Simulation summary

CrInS3 (Cmc2_1) / rVV10 / net magnetization: 0.60 μB/atom
M-NbYO4, indium at the niobium position, 1 in 4 / AM05 (remark: doubtful: it includes the strain energy of another functional's geometry) / substitution energy: 8.20 eV
ScIn2N3 (P3m1) / PBEsol (remark: doubtful) / orientationally averaged effective hole mass (harmonic average): 0.711 m_0
BaAuNiSn2 (P4/nmm), (100) surface, 4.7 Å film / r2SCAN / specific surface energy: 0.67 J/m²
γ′-Ni3Al (Pm-3m), In substituting for Al, 11.1% In / PBEsol / electronic DOS in a window of about ±0.4 eV centered on the Fermi energy: 0.970 states/eV per atom / spin polarization near the Fermi level: -24.37 % / net spin magnetization integrated over the cell: 6.11 μ_B / largest on-site spin moment: 0.268 μ_B
KBiSeTe (R3m), (11-20) surface, 4.4 Å film / PBEsol / specific surface energy: 0.25 J/m²
Ru9Sc18Mg25Ca2 (Pm), far pair / optPBE-vdW (remark: doubtful: it includes the strain energy of another functional's geometry) / pair interaction energy (negative = attractive): 0.182 eV
Ru5W(10-10) surface (P-62m), 12.2 Å film / HSE06 / electronic DOS in a window of about ±0.2 eV centered on the Fermi energy: 0.815 states/eV per atom
Ni2SiO4 (Fd-3m), C substituting for O, 3.12% C / r2SCAN / net spin magnetization integrated over the cell: 30 μ_B / largest on-site spin moment: 1.685 μ_B
UOS(100) surface (P4/nmm), 3.7 Å film / PBEsol / net magnetization: 0.67 μB/atom
In5Te2SeS2(11-20) surface (R-3m), 8.3 Å film / HSE03 (remark: doubtful: it includes the strain energy of another functional's geometry) / specific surface energy: 0.16 J/m²
Ga3Pd2Ca3Ge(10-10) surface (P-62m), 12.6 Å film / r2SCAN / specific surface energy: 0.98 J/m²
Ti2ScLiO6 (Pmc2_1), neutral lithium vacancy, 40-atom cell / vdW-DF-cx / net spin magnetization integrated over the cell: 1 μ_B / largest on-site spin moment: 0.390 μ_B
Ru2Si (C2/m), (100) surface, 14.6 Å film / PBEsol / electronic DOS in a window of about ±0.2 eV centered on the Fermi energy: 0.785 states/eV per atom
NbV2Ir5 (Amm2) / PBEsol / formation energy per atom: -0.51 eV atom⁻¹
orthorhombic VCaO3, scandium at the calcium position, 1 in 8 / r2SCAN / electronic DOS in a window of about ±0.4 eV centered on the Fermi energy: 0.265 states/eV per atom / spin polarization near the Fermi level: 96.97 % / largest on-site spin moment: 1.043 μ_B
MgZr3C2 (P63/mmc), N substituting for C, 1 in 12 / PBEsol / electronic DOS in a window of about ±0.4 eV centered on the Fermi energy: 0.559 states/eV per atom
Ni3PtRu2Co (Imm2) / r2SCAN / formation energy per atom: 0.11 eV atom⁻¹
Sn3Ag2La2 (P2_1/m), neutral tin vacancy (6-fold site), 28-atom cell / HSE06 / electronic DOS in a window of about ±0.4 eV centered on the Fermi energy: 0.296 states/eV per atom
Ag2NaCl3 (I4/mmm) / HSE06 / computed direct band gap: 4.378 eV
W2K4OCl10 (I4/mmm), neutral potassium vacancy (10-fold site), 34-atom cell / r2SCAN / mean radial displacement of the defect's first coordination shell (positive outward): -0.010 Å / largest displacement of a host atom: 0.134 Å
Hf2B3(100) surface (Cmcm), 3.4 Å film / PBEsol / work function Φ: 4.17 eV
SnTiMg2Cu4S2Te6 (Cm) / PBEsol / orientationally averaged effective hole mass (harmonic average): 0.271 m_0 / mixing energy relative to Cu2MgSnSTe3 and Cu2MgTiSTe3 in the Cm structure: 2.565 meV/atom
NaSe2 (I-42d), tellurium at the selenium position (4-fold site), 1 in 32 / LDA (remark: doubtful: it includes the strain energy of another functional's geometry) / substitution energy: 0.26 eV
In2RhIr (Fm-3m) / HSE06 / electronic DOS in a window of about ±0.2 eV centered on the Fermi energy: 0.423 states/eV per atom / mean Fermi speed: 4.835 10⁵ m/s
VLiN2 (I-42d), neutral lithium vacancy, 40-atom cell / HSE06 / computed largest energy gap near the Fermi level: 1.879 eV / computed E_gap (HOMO-LUMO): 0.000 eV / net spin magnetization integrated over the cell: 1 μ_B / largest on-site spin moment: 0.108 μ_B
Ga14Se7Bi2Te12 (P1), middle pair / MACE-MPA-0+D3(BJ) (machine-learned potential) / pair interaction energy (negative = attractive): 0.046 eV
Ti6Al2O (P-3m1), (0001) surface, 9.3 Å film / r2SCAN / specific surface energy: 2.41 J/m²
AcCN2F (P2_1/m), boron at the carbon position, 1 in 6 / SCAN+rVV10 (remark: doubtful: it includes the strain energy of another functional's geometry) / substitution energy: 0.92 eV
Bi2Sb2S3Se3 (Pmc21), sheet, 2 layers / r2SCAN+D3(BJ) / average nearest-neighbor distance ⟨dNN⟩: 2.636 Å / thickness d from the bottommost to the topmost atom: 10.85 Å / average layer-to-layer distance: 5.903 Å
LiPoO2Br(010) surface (P2_1/m), 8.2 Å film / r2SCAN / specific surface energy: 0.41 J/m²
GaTa4Te3SeS4 (R3m) / PBEsol (remark: doubtful: the cell and its end members may not have kept one structure) / mixing energy relative to Ta4GaTe4S4 and Ta4GaSe4S4 in the F-43m structure: 7.146 meV/atom